CdZn4Te4Se [Imm2, No. 44], B_i by r2SCAN+rVV10 → binding energy of one added B atom -3.96 eV, volume that one added B atom takes up 19.9 Å³, change of the cell's net moment with one B atom added 1 μB